- W7Rh6 (R-3m): DFT (PBEsol) density of states within about 0.4 eV of the Fermi energy 0.734 states/eV per atom
- orthorhombic GeIn2P4Sn (Fmm2), +3% biaxial strain in the (001) plane, other dimensions held: HSE06 hybrid DFT calculated Eg 0.00 eV